## HfSeTe in No. 156, two-dimensional structure, 4 layers
PBE+D3(BJ) results
N(E) within ~0.2 eV of E$_F$: 0.212 states/eV per atom

## Co-Pt-Al compound CoPtAl$_2$ in No. 123
r2SCAN meta-GGA results
N(E) within ~0.2 eV of E$_F$: 0.281 states/eV per atom
mean Fermi speed: 7.908 10⁵ m/s
spin polarization ratio near the Fermi energy: 20.57 %
largest local spin magnetic moment μ$_{spin}$: 1.027 μB

## rutile-type RuO$_2$, (100) surface, 11.2 Å film
DFT (PBE) results
N(E) within ~0.2 eV of E$_F$: 0.589 states/eV per atom

## zirconium nitride ZrN in No. 194
WC results
N(E) within ~0.2 eV of E$_F$: 0.264 states/eV per atom

## ordered Hf$_{0.5}$Ti$_{0.5}$Si in No. 11, (010) surface, 5.6 Å film
revPBE results
N(E) within ~0.2 eV of E$_F$: 0.503 states/eV per atom

## gold indium antimonide Au$_2$InSb in No. 11
WC results
remark: doubtful
N(E) within ~0.2 eV of E$_F$: 0.397 states/eV per atom

## Mg-Al compound MgAl$_4$ in No. 166
DFT-LDA results
N(E) within ~0.2 eV of E$_F$: 0.427 states/eV per atom

## CdSe in Fm-3m, (001) surface, 14.2 Å film
DFT (PBEsol) results
remark: doubtful
N(E) within ~0.2 eV of E$_F$: 0.165 states/eV per atom

## Cu-Al compound CuAl$_3$ in No. 221, (111) surface, 9.0 Å film
r2SCAN meta-GGA results
N(E) within ~0.2 eV of E$_F$: 0.353 states/eV per atom

## ruthenium aluminum nitride RuAl$_2$N$_3$ in No. 59, (010) surface, 8.3 Å film
DFT (PBEsol) results
N(E) within ~0.2 eV of E$_F$: 0.504 states/eV per atom

## magnesium tin arsenide MgSnAs$_2$ in No. 160
RPBE results
remark: doubtful
N(E) within ~0.2 eV of E$_F$: 0.081 states/eV per atom

## ordered Hf$_{0.5}$Zr$_{0.5}$Se$_2$ in No. 166, (11$\bar{2}$0) surface, 5.0 Å film
DFT (PBE) results
remark: doubtful
N(E) within ~0.2 eV of E$_F$: 0.174 states/eV per atom

## TaNb3Ru4 in Cmmm, (010) surface, 11.9 Å film
r2SCAN meta-GGA results
N(E) within ~0.2 eV of E$_F$: 0.791 states/eV per atom

## Cu2Al3 in P-3m1, (0001) surface, 15.0 Å film
PW91 results
remark: doubtful
N(E) within ~0.2 eV of E$_F$: 0.297 states/eV per atom

## bismuth vanadium selenide BiVSe$_4$ in No. 10, two-dimensional structure, 1 layer
DFT-LDA results
remark: doubtful: the cell's symmetry or starting geometry may have kept it from a lower structure
N(E) within ~0.2 eV of E$_F$: 0.410 states/eV per atom
spin polarization ratio near the Fermi energy: 28.75 %
largest local spin magnetic moment μ$_{spin}$: 0.182 μB

## tantalum niobium carbide Ta$_2$NbC$_3$ in No. 71, (001) surface, 19.0 Å film
DFT (PBE) results
N(E) within ~0.2 eV of E$_F$: 0.387 states/eV per atom